Relaxed structures from a DFT study of interstitial O near the interface of SiO2 on the polar faces of 4H-SiC

They can include metastable forms and reference structures, such as a clean host or a free molecule. Learned potentials proposed many of the starting structures, and made any amorphous part.

A periodic cell (C182H16O127Si240, charge -2), relaxed in HSE06:
565
Lattice="10.6704 11.089 0 -11.524 11.089 0 -0.8096 0.6209 25.9901" pbc="T T T"
C 4.068 4.65 0.51
C 3.639 15.721 0.503
C -7.923 7.629 0.634
C 3.175 7.636 0.626
C 0.983 5.309 0.738
C -4.939 6.869 0.71
C 6.171 6.875 0.717
C -2.822 9.039 0.709
C -3.556 12.142 0.746
C 7.548 12.156 0.746
C -6.587 12.738 0.67
C 4.521 12.721 0.656
C 0.549 16.395 0.737
C 1.895 2.39 0.779
C -1.071 3.061 0.805
C -1.901 6.073 0.808
C 0.188 8.299 0.813
C 8.303 9.028 0.758
C -5.789 9.827 0.797
C 5.316 9.823 0.796
C -8.769 10.569 0.779
C 2.318 10.579 0.779
C -0.67 11.21 0.781
C 10.439 11.205 0.795
C 1.464 13.478 0.777
C -1.504 14.147 0.808
C -4.484 14.987 0.792
C 6.611 14.988 0.794
C -2.331 17.162 0.82
C -0.231 19.384 0.827
Si 2.762 5.87 1.177
Si -7.891 14.005 1.247
Si 3.21 13.984 1.237
Si 2.333 16.942 1.175
Si -3.237 7.326 1.349
Si -6.216 8.093 1.34
Si 4.88 8.095 1.337
Si 1.904 8.83 1.344
Si -4.059 10.333 1.284
Si 7.047 10.337 1.27
Si -5.78 16.231 1.3
Si 5.313 16.223 1.299
Si 0.616 3.59 1.4
Si -2.352 4.327 1.398
Si -0.218 6.593 1.443
Si -1.112 9.507 1.383
Si 4.04 11.047 1.372
Si -7.056 11.055 1.379
Si -10.054 11.76 1.401
Si 1.036 11.759 1.397
Si -4.921 13.274 1.365
Si 6.176 13.272 1.366
Si 0.186 14.674 1.4
Si -2.781 15.415 1.403
Si -3.66 18.414 1.376
Si 1.48 19.914 1.358
Si -1.524 20.594 1.412
Si -1.887 12.459 1.512
Si 9.218 12.464 1.511
Si -0.644 17.68 1.451
C 2.757 5.852 3.131
C 2.329 16.937 3.127
C -3.217 7.325 3.233
C -6.216 8.079 3.222
C 4.882 8.08 3.223
C 1.909 8.813 3.235
C -4.06 10.319 3.199
C 7.041 10.323 3.197
C -4.926 13.248 3.247
C 6.171 13.249 3.248
C -7.899 13.998 3.173
C 3.199 13.993 3.165
C -5.792 16.208 3.202
C 5.303 16.208 3.199
C 1.486 19.902 3.243
C 0.625 3.616 3.276
C -2.357 4.365 3.27
C -0.216 6.578 3.295
C -1.096 9.527 3.263
C -7.057 11.045 3.254
C 4.04 11.043 3.25
C -10.048 11.765 3.277
C 1.043 11.765 3.273
C -1.919 12.483 3.343
C 9.181 12.485 3.344
C 0.196 14.705 3.273
C -2.785 15.453 3.273
C -0.644 17.668 3.3
C -3.643 18.412 3.252
C -1.513 20.618 3.284
Si 2.346 4.136 3.829
Si 4.452 6.35 3.828
Si -4.501 8.577 3.838
Si 6.595 8.582 3.839
Si 4.886 14.483 3.847
Si 1.92 15.22 3.823
Si 4.025 17.437 3.827
Si 0.215 1.903 3.932
Si -0.648 4.852 3.898
Si -3.657 5.601 3.856
Si 1.502 7.08 3.853
Si -1.513 7.81 3.89
Si -7.484 9.315 3.874
Si 3.61 9.314 3.867
Si 0.622 10.032 3.882
Si -2.369 10.756 3.905
Si 8.729 10.759 3.909
Si -5.349 11.525 3.871
Si 5.75 11.525 3.867
Si -8.333 12.278 3.868
Si 2.762 12.274 3.86
Si -0.214 12.991 3.928
Si -3.223 13.729 3.898
Si 7.876 13.73 3.897
Si -6.211 14.486 3.85
Si -1.076 15.94 3.899
Si -4.084 16.69 3.864
Si 1.076 18.167 3.856
Si -1.938 18.9 3.901
Si 0.2 21.123 3.895
C 2.346 4.132 5.737
C -3.654 5.603 5.745
C 4.455 6.351 5.729
C 1.495 7.079 5.746
C -4.506 8.572 5.735
C 6.592 8.575 5.737
C -6.21 14.477 5.747
C 4.889 14.478 5.744
C 1.919 15.221 5.73
C 4.029 17.44 5.728
C 1.069 18.17 5.748
C 0.203 1.904 5.803
C -0.653 4.855 5.773
C -1.512 7.813 5.769
C -7.487 9.311 5.765
C 3.609 9.311 5.759
C 0.621 10.035 5.773
C -2.373 10.76 5.78
C 8.726 10.763 5.786
C -5.352 11.512 5.758
C 5.746 11.514 5.756
C -8.337 12.269 5.767
C 2.759 12.27 5.758
C -0.227 12.994 5.796
C -3.227 13.728 5.773
C 7.873 13.728 5.774
C -1.082 15.947 5.772
C -4.082 16.692 5.751
C -1.938 18.904 5.778
C 0.198 21.127 5.783
Si 0.642 3.636 6.386
Si -2.369 4.368 6.377
Si 2.764 5.851 6.383
Si -0.215 6.585 6.371
Si -3.232 7.334 6.365
Si -6.209 8.073 6.377
Si 4.887 8.075 6.37
Si -9.187 8.805 6.394
Si 1.909 8.804 6.386
Si -1.087 9.536 6.399
Si -4.081 10.282 6.401
Si 7.016 10.286 6.4
Si -7.057 11.032 6.399
Si 4.04 11.034 6.388
Si -10.039 11.765 6.412
Si 1.056 11.764 6.4
Si -1.946 12.49 6.386
Si 9.153 12.492 6.392
Si -4.938 13.232 6.382
Si 6.161 13.234 6.38
Si -7.909 13.989 6.393
Si 3.19 13.99 6.384
Si 0.214 14.726 6.378
Si -2.797 15.457 6.375
Si -5.794 16.207 6.364
Si 5.305 16.208 6.362
Si 2.339 16.939 6.381
Si -0.641 17.675 6.373
Si -3.659 18.425 6.365
Si -1.512 20.629 6.406
C -2.367 4.365 8.25
C -5.369 5.121 8.24
C -0.213 6.588 8.241
C -3.236 7.34 8.235
C 0.215 14.728 8.248
C -2.795 15.454 8.247
C -5.799 16.208 8.242
C -0.64 17.681 8.242
C -3.663 18.431 8.237
C 0.644 3.635 8.26
C 2.759 5.847 8.275
C -6.21 8.071 8.267
C 4.888 8.073 8.26
C -9.192 8.806 8.277
C 1.907 8.804 8.27
C -1.089 9.541 8.276
C -4.084 10.285 8.286
C 7.014 10.289 8.287
C -7.061 11.026 8.291
C 4.037 11.031 8.278
C -10.044 11.767 8.297
C 1.052 11.767 8.282
C -1.951 12.485 8.251
C 9.15 12.488 8.261
C -4.945 13.22 8.259
C 6.155 13.224 8.259
C -7.91 13.98 8.287
C 3.19 13.985 8.276
C 2.333 16.938 8.269
C -1.514 20.634 8.285
Si -1.936 6.123 8.828
Si -1.486 14.199 8.844
Si -4.535 14.951 8.836
Si 6.564 14.955 8.841
Si -2.362 17.212 8.823
Si -1.059 3.115 8.854
Si 1.052 5.354 8.911
Si -4.931 6.838 8.897
Si -7.912 7.572 8.913
Si 3.19 7.572 8.908
Si 0.196 8.308 8.896
Si -2.804 9.052 8.91
Si -5.786 9.789 8.936
Si 5.308 9.793 8.921
Si -8.763 10.529 8.923
Si 2.335 10.531 8.903
Si -11.762 11.275 8.914
Si -0.668 11.272 8.9
Si -3.653 12.01 8.921
Si 7.447 12.016 8.921
Si -6.642 12.745 8.949
Si 4.456 12.75 8.938
Si -9.614 13.498 8.93
Si 1.484 13.503 8.907
Si -7.491 15.703 8.919
Si 3.609 15.709 8.914
Si 0.626 16.447 8.903
Si -5.361 17.927 8.888
Si -0.229 19.399 8.903
Si -3.229 20.144 8.908
C -1.049 3.101 10.711
C -1.939 6.127 10.668
C -1.479 14.183 10.697
C -4.547 14.938 10.681
C 6.552 14.942 10.689
C -2.366 17.215 10.666
C 1.049 5.349 10.813
C -4.93 6.836 10.786
C -7.916 7.573 10.801
C 3.195 7.571 10.802
C 0.192 8.3 10.776
C -2.806 9.05 10.796
C -5.786 9.786 10.836
C 5.306 9.793 10.821
C -8.77 10.53 10.807
C 2.331 10.533 10.78
C -11.768 11.282 10.801
C -0.673 11.279 10.781
C -3.654 12.012 10.821
C 7.448 12.019 10.827
C -9.618 13.505 10.83
C 1.481 13.519 10.795
C -7.488 15.702 10.819
C 3.612 15.713 10.813
C 0.621 16.446 10.801
C -5.361 17.925 10.778
C -0.239 19.394 10.788
C -3.234 20.143 10.798
C -6.647 12.741 10.872
C 4.451 12.75 10.86
Si -2.37 4.365 11.099
Si -2.797 15.445 11.084
Si -5.327 5.105 11.401
Si 2.762 5.85 11.445
Si -0.265 6.568 11.395
Si -3.216 7.308 11.413
Si -9.203 8.804 11.42
Si 1.898 8.804 11.39
Si -1.092 9.546 11.39
Si 7.013 10.29 11.447
Si -10.053 11.77 11.412
Si 1.046 11.784 11.362
Si 0.171 14.726 11.427
Si -5.755 16.185 11.385
Si 2.334 16.945 11.449
Si -0.689 17.659 11.392
Si -3.645 18.393 11.385
Si -1.516 20.639 11.399
Si -1.515 1.434 11.461
Si 0.6 3.629 11.457
Si -6.212 8.055 11.468
Si 4.897 8.067 11.456
Si -4.074 10.281 11.477
Si -7.072 10.996 11.497
Si 4.019 11.01 11.477
Si -1.95 12.51 11.453
Si -4.921 13.252 11.46
Si 6.174 13.259 11.46
Si -7.924 13.994 11.505
Si 3.169 14.009 11.482
C -2.369 4.346 12.82
C -2.796 15.427 12.804
C 1.883 8.803 13.249
C -1.077 9.557 13.248
C 1.052 11.801 13.195
C -5.281 5.085 13.28
C 2.78 5.868 13.343
C -0.294 6.54 13.283
C -3.196 7.278 13.295
C -9.229 8.802 13.29
C 7.008 10.288 13.335
C -10.052 11.773 13.265
C -5.712 16.174 13.26
C 2.346 16.953 13.347
C -0.723 17.629 13.289
C -3.63 18.36 13.275
C -1.517 20.653 13.264
C -1.523 1.457 13.431
C 0.558 3.632 13.403
C -6.219 8.034 13.354
C 4.912 8.064 13.388
C -4.067 10.278 13.358
C -7.077 10.976 13.417
C 4.012 10.996 13.399
C -1.957 12.527 13.413
C -4.909 13.266 13.389
C 6.186 13.267 13.391
C 3.146 14.035 13.424
C 0.125 14.736 13.351
C -7.946 14.014 13.462
Si -0.91 4.804 13.84
Si -3.462 5.461 13.806
Si 0.632 10.077 13.789
Si -1.337 15.885 13.823
Si -3.891 16.524 13.784
Si -1.938 18.908 13.845
Si -2.75 2.893 13.879
Si -6.548 6.301 13.943
Si 4.55 6.308 13.907
Si 1.41 7.087 13.868
Si -1.517 7.826 13.868
Si -10.484 10.049 13.88
Si 8.719 10.777 13.935
Si 2.727 12.272 13.924
Si -0.223 12.99 13.913
Si -3.168 13.963 13.866
Si 0.988 18.165 13.886
Si 0.217 1.88 13.99
Si 2.241 4.206 14.03
Si -4.488 8.508 14.049
Si 6.654 8.529 13.951
Si -7.535 9.192 14.038
Si 3.545 9.229 14.016
Si -2.358 10.737 13.985
Si -5.343 11.5 13.991
Si 5.729 11.525 14.003
Si -8.362 12.234 13.967
Si -6.177 14.507 13.961
Si 4.908 14.508 13.957
Si 1.796 15.299 14.017
C -2.378 4.412 15.136
C -2.802 15.495 15.118
H 1.264 7.172 15.312
H 0.821 18.236 15.332
O 0.757 10.311 15.396
O 4.796 6.181 15.532
O -1.422 7.918 15.488
O -10.443 10.222 15.523
O -0.016 12.85 15.542
O -2.005 19.036 15.474
O 0.406 1.664 15.649
O 1.986 4.505 15.641
O -6.371 6.075 15.573
O -4.46 8.465 15.588
O 6.972 8.553 15.577
O 3.316 8.956 15.623
O -2.186 10.477 15.607
O 8.717 10.505 15.563
O 5.613 11.526 15.623
O -5.47 11.556 15.602
O -8.59 12.127 15.596
O 2.518 12.235 15.555
O -6.021 14.74 15.588
O 5.031 14.659 15.591
O 1.499 15.596 15.625
O -7.802 8.906 15.651
Si 1.059 11.76 16.096
Si -3.066 20.085 16.131
H -2.387 4.45 16.221
Si -10.017 11.641 16.214
H -2.808 15.53 16.203
Si -1.766 9.155 16.481
Si -6.346 16.029 16.509
Si 4.683 15.917 16.551
O 2.398 6.793 17.044
H -0.786 1.704 17.109
Si 2.385 5.186 17.066
Si -8.038 8.229 17.12
Si 3.045 8.288 17.097
Si 1.901 16.217 17.078
O 1.961 17.833 17.103
Si -5.307 11.808 17.171
Si 5.715 11.758 17.22
O -4.029 12.791 17.335
O -0.457 9.341 17.402
O 6.907 12.827 17.445
O 3.349 15.596 17.401
O -7.66 15.713 17.39
O -2.82 8.75 17.598
O 1.008 11.52 17.678
O -6.617 12.6 17.737
O -5.263 16.375 17.651
O -2.825 20.011 17.698
O -4.933 5.028 17.754
O -6.606 8.14 17.839
O 4.494 8.168 17.77
O -9.915 11.502 17.814
O 6.059 10.328 17.898
O 4.353 12.348 17.863
O -1.174 1.446 17.953
O 2.063 9.178 18.023
O -5.131 10.41 17.955
O -9.023 9.117 18.064
O -1.551 12.581 18.056
O 1.496 4.653 18.302
Si 0.698 10.019 18.263
O 0.988 15.673 18.304
Si -2.961 13.241 18.445
Si 8.12 13.193 18.441
O -2.38 3.721 18.532
H -0.768 12.869 18.528
O -2.82 14.864 18.539
Si 5.482 9.036 18.708
Si -5.601 9.05 18.702
O -2.609 17.572 18.733
O -2.369 6.415 18.809
Si -9.664 10.325 18.928
Si -2.886 7.945 18.965
Si -3.204 19.073 18.954
Si -6.99 13.335 19.128
O -4.807 19.124 19.075
O 2.402 13.612 19.201
O -8.547 13.747 19.228
Si -5.682 16.155 19.244
O -4.459 8.086 19.319
Si 3.913 13.015 19.285
Si 5.323 15.812 19.337
O -6.071 14.603 19.424
Si -2.518 4.985 19.542
Si -2.87 16.169 19.505
Si 1.899 3.783 19.618
O 4.899 14.271 19.562
Si 1.378 14.762 19.603
O -0.411 21.075 19.616
H -6.73 17.057 19.702
O 0.135 10.17 19.763
O -3.508 12.628 19.844
H 4.294 16.738 19.803
O 7.758 12.547 19.881
O 4.705 9.464 20
O -6.407 9.559 20.004
O -2.006 8.63 20.123
O -0.017 14.097 20.13
O -4.345 16.327 20.142
O 0.545 3.09 20.151
O -3.991 4.944 20.205
O -8.692 10.722 20.183
O -6.636 12.278 20.286
O -2.532 19.691 20.276
O 4.001 11.948 20.45
O -1.385 4.84 20.684
Si -7.135 10.802 20.679
O -1.8 15.951 20.692
O 2.465 4.724 20.841
Si -1.027 9.722 20.788
O 1.953 15.671 20.846
Si -1.45 20.756 20.808
Si 3.911 10.406 21.09
Si -0.474 3.649 21.286
O -1.944 10.98 21.264
Si -2.926 12.258 21.295
Si -1.002 14.679 21.297
O 9.281 10.961 21.361
Si 8.337 12.281 21.358
O 2.535 9.909 21.541
O 1.072 6.76 21.743
O -1.399 2.444 21.768
O -2.031 13.539 21.755
O 0.639 17.733 21.77
O -0.641 20.06 22.032
Si 1.693 5.323 22.143
O -0.382 9.028 22.092
O 5.101 10.493 22.244
O -6.656 10.729 22.233
Si 1.219 16.27 22.163
O -4.222 12.027 22.25
O 7.109 12.202 22.409
O 0.465 4.282 22.463
O -0.035 15.26 22.478
Si 0.212 7.7 22.738
Si -0.21 18.697 22.751
Si -5.522 11.526 23.083
O -1.072 6.792 23.225
Si 5.813 11.553 23.16
O -1.537 17.876 23.227
O 2.578 5.553 23.485
O 2.116 16.497 23.493
O 4.756 12.577 23.812
O -6.296 12.67 23.89
O 1.142 7.994 24.041
O 0.75 18.997 24.029
O -2.229 4.469 24.127
O -2.692 15.56 24.138
O -7.408 14.812 24.246
O -6.027 6.009 24.312
O -7.151 8.205 24.284
O -4.405 8.242 24.31
O 3.947 8.188 24.292
O 6.673 8.316 24.312
O -4.974 10.623 24.296
O -1.742 13.139 24.349
O 3.789 14.781 24.26
O -6.413 17.102 24.338
O -1.352 2.018 24.368
O -8.715 10.125 24.358
O 2.457 10.174 24.434
O -2.408 10.414 24.356
O 0.006 11.243 24.364
O -11.075 11.279 24.355
O -8.889 12.689 24.397
O 2.179 12.73 24.409
O -2.722 21.403 24.398
Si -1.464 5.887 24.483
O 6.324 10.814 24.506
Si -1.932 16.975 24.498
Si 3.273 16.239 24.604
Si -7.827 16.299 24.604
Si 2.455 8.603 24.748
Si 3.674 13.275 24.75
Si -5.775 7.523 24.833
Si 5.332 7.545 24.837
Si -8.649 8.569 24.774
Si -3.791 9.686 24.843
Si -7.445 13.321 24.781
Si 7.376 9.685 24.906
Si -9.583 11.338 24.929
Si 1.51 11.353 24.919
Si -1.456 11.64 24.908
Si 9.654 11.622 24.924
Si -2.296 3.136 25.071
Si -2.715 14.217 25.075
O -0.066 5.666 25.319
O -0.526 16.765 25.318
O -2.509 6.766 25.37
O -4.06 13.232 25.361
O 6.993 13.3 25.368
O -2.972 17.867 25.375
H 1.001 3.018 25.675
H -0.638 8.871 25.709
H -6.629 10.461 25.696
H 4.467 10.458 25.695
H 0.57 14.103 25.673
H -5.264 15.596 25.688
H 5.829 15.587 25.691
H -1.071 19.968 25.723
